DFT results

* an O vacancy with added 2 F near the interface of amorphous HfO2 on amorphous SiO2, 1.5 Å into the amorphous SiO2 from interface 1: DFT-HSE06 (remark: one site in one model; not checked against measurements) passivation reaction energy (negative if exothermic) exchanging atoms with F2 molecules (Fermi level at mid-gap of amorphous HfO2) -8.15 eV, passivation reaction energy (negative if exothermic) from 2 HF, releasing H2 (Fermi level at mid-gap of amorphous HfO2) -2.34 eV
* O vacancy with added 2 F near the interface of SiO2 on Si(001) (model 2), at a depth of 0.8 Å in the Si from interface 1: DFT-r2SCAN (remark: one site in one model; not checked against measurements) passivation reaction energy (negative if exothermic) exchanging atoms with F2 molecules (Fermi level at mid-gap of Si) -7.53 eV, passivation reaction energy (negative if exothermic) from 2 HF, releasing H2 (Fermi level at mid-gap of Si) -1.90 eV